PdV2 (Fd-3m, #227), neutral vanadium-site vacancy, periodic cell with 24 atoms by GGA-PBEsol (remark: doubtful: the average over energy may be far from the value at the Fermi level itself, and can even change the other way) → density of states within about 0.4 eV of the Fermi level 1.014 states/eV per atom
SnCuAu2 (R3m, #160), zinc replacing gold (11-fold site), with 3.85% zinc by HSE (remark: doubtful) → density of states within about 0.4 eV of the Fermi level 0.240 states/eV per atom